DFT results

rutile SnO₂, F–Ga complex (F_{O}–Ga_{Sn}), Q = +1, S = 1/2, point group ~Cs / PBEsol on HSE06 geometries / net spin on all the F atoms 0.00 electrons / net spin on all the Ga atoms -0.01 electrons / net spin on all the O atoms 1.03 electrons / net spin on all the Sn atoms -0.03 electrons
baddeleyite (ZrO₂), Nb–F complex (Nb_{Zr}–Fᵢ), q = +1, S = 1/2, approximately C1 symmetry / r2SCAN on HSE06 geometries (remark: a lower, rearranged state exists) / net spin on all the F atoms 0.09 electrons / net spin on all the Nb atoms 0.00 electrons / net spin on all the O atoms 0.93 electrons / net spin on all the Zr atoms -0.02 electrons
ZrSiO4 [I41/amd], F on O's site next to P on Si's site, charge +1, spin 1/2, about Cs symmetry / r2SCAN on HSE06 geometries (remark: this charge is never the stable one) / net spin on all the F atoms 0.00 electrons / net spin on all the O atoms 0.45 electrons / net spin on all the P atoms 0.49 electrons / net spin on all the Si atoms 0.02 electrons / net spin on all the Zr atoms 0.03 electrons